DFT results

Q: What does DFT (r2SCAN) give for H_i near the a-HfO₂/a-InGaZn₄O₇ interface (depth of 3.4 Å in amorphous InGaZn₄O₇ from interface 1, 1 O neighbor(s) in charge state +1, 2 Zn neighbor(s) in charge state -1) (remark: one site in one model; a metastable level in HSE06; the glass itself may hold the carrier; a charge may be bound only by the small cell; the same calculation in HSE06 missed its lab check)?
A: The 0/-1 CTL referenced to the VBM of amorphous InGaZn₄O₇ is 0.67 eV.

Q: What does hybrid DFT (HSE06) give for titanium substituting for zinc together with added hydrogen near the amorphous Al₂O₃/amorphous InGaZn₄O₇ interface (at a depth of 2.3 Å in amorphous InGaZn₄O₇ from interface 1) (remark: one site in one model; one charge is only metastable; the glass itself may hold the carrier; includes a wider rearrangement of the stack; this method missed its lab check)?
A: The +3/+2 CTL referenced to the VBM of amorphous InGaZn₄O₇ is 2.66 eV.